First-principles data

amorphous SiO2 with 4.1 OH per nm², band of the O-H stretch of hydrogen-bonded OH bonded to Si (the higher in wavenumber of 2 such; one mode per cell) at the reacting site after the step O-H* + Si(nPr)(OMe)3 → O-Si(OMe)3* + C3H8, 1.5 nm² cell; PBEsol (remark: such values missed their lab check in r2SCAN+rVV10; one small patch, and a learned potential made the glass; the product may have lower forms); harmonic normal-mode frequency 3204 cm^-1